Within r2SCAN, PrRe₂B₂ (#70) is found to have a crystal density of 11.41 g/cm³, an energy relative to competing phases of 128 meV per atom and a density of states at the Fermi level of 0.55 per eV per atom.
PtCdIn (#131) was studied in r2SCAN, where its crystal density equals 10.73 g/cm³, its energy relative to competing phases equals 26 meV per atom, its cohesive energy (E_coh) equals 3.51 eV atom⁻¹ and its density of states at the Fermi level equals 0.38 per eV per atom.
La3YSb2 (P-4m2) was studied in r2SCAN, where its crystal density equals 6.34 g/cm³, its energy relative to competing phases equals 50 meV per atom, its cohesive energy (E_coh) equals 4.51 eV atom⁻¹ and its density of states at the Fermi level equals 0.96 per eV per atom.
Ti₂CN (#123) was studied in r2SCAN, where its crystal density equals 5.17 g/cm³, its energy relative to competing phases equals 6 meV per atom, its cohesive energy (E_coh) equals 6.94 eV atom⁻¹ and its density of states at the Fermi level equals 0.31 per eV per atom.
Mg3SbN (Pm-3m) was studied in r2SCAN+rVV10, where its crystal density equals 4.26 g/cm³, its energy relative to competing phases equals -57 meV per atom and its cohesive energy (E_coh) equals 3.39 eV atom⁻¹.
Within r2SCAN+rVV10, WSBr4 (I4) is found to have a crystal density of 4.87 g/cm³, an energy relative to competing phases of 26 meV per atom and a cohesive energy (E_coh) of 3.45 eV atom⁻¹. As measured, WSBr4 (P21/c) has a density of 5.06 g/cm³ (single crystal, X-ray density, X-ray diffraction).
Within r2SCAN, NaMg3In4 (P4/mmm) is found to have a crystal density of 4.90 g/cm³, an energy relative to competing phases of 15 meV per atom, a cohesive energy (E_coh) of 2.14 eV atom⁻¹ and a density of states at the Fermi level of 0.37 per eV per atom.
Within r2SCAN+rVV10, BiSnSe (#164) is found to have a crystal density of 7.30 g/cm³, an energy relative to competing phases of 73 meV per atom, a cohesive energy (E_coh) of 3.15 eV atom⁻¹ and a density of states at the Fermi level of 0.08 per eV per atom.
V₃MoP₄ (#187) was studied in r2SCAN, where its crystal density equals 5.71 g/cm³, its energy relative to competing phases equals 31 meV per atom and its density of states at the Fermi level equals 0.46 per eV per atom.
Within r2SCAN+rVV10, PbB₂O₃F₂ (#157) is found to have a crystal density of 6.40 g/cm³, an energy relative to competing phases of -22 meV per atom and a cohesive energy (E_coh) of 5.89 eV atom⁻¹.
Within r2SCAN, PaRuSn (#216) is found to have a crystal density of 10.66 g/cm³, an energy relative to competing phases of 187 meV per atom, a cohesive energy (E_coh) of 5.70 eV atom⁻¹ and a density of states at the Fermi level of 1.71 per eV per atom.
Within r2SCAN+rVV10, KSn₂SbTe₄ (#12) is found to have a crystal density of 5.55 g/cm³, an energy relative to competing phases of 6 meV per atom and a cohesive energy (E_coh) of 3.03 eV atom⁻¹.